Computed values

RbMnZrS3 (Cmcm) | r²SCAN | intraband plasma frequency: 2.11 eV | RMS Fermi velocity: 4.33 ×10⁵ m/s | ρ_0λ product: 49.8 ×10⁻¹⁶ Ω m² | plasma frequency along the direction where it is lowest: 0.18 eV | Drude plasma energy (maximum over directions): 3.09 eV | ρ_0λ along the best axis: 25.0 ×10⁻¹⁶ Ω m²
Y4Rh3Ga16 (P4/mmm) | r²SCAN | intraband plasma frequency: 2.72 eV | RMS Fermi velocity: 5.72 ×10⁵ m/s | ρ_0λ product: 39.8 ×10⁻¹⁶ Ω m² | plasma frequency along the direction where it is lowest: 1.87 eV | Drude plasma energy (maximum over directions): 3.05 eV | ρ_0λ along the best axis: 32.6 ×10⁻¹⁶ Ω m²
La5Ir2Au (I4/mcm) | r²SCAN | intraband plasma frequency: 2.45 eV | RMS Fermi velocity: 2.37 ×10⁵ m/s | ρ_0λ product: 21.9 ×10⁻¹⁶ Ω m² | plasma frequency along the direction where it is lowest: 2.34 eV | Drude plasma energy (maximum over directions): 2.50 eV | ρ_0λ along the best axis: 21.3 ×10⁻¹⁶ Ω m²
Sc2Ni2Ga (Immm) | r²SCAN | intraband plasma frequency: 4.06 eV | RMS Fermi velocity: 4.19 ×10⁵ m/s | ρ_0λ product: 13.4 ×10⁻¹⁶ Ω m² | plasma frequency along the direction where it is lowest: 2.30 eV | Drude plasma energy (maximum over directions): 5.30 eV | ρ_0λ along the best axis: 9.16 ×10⁻¹⁶ Ω m²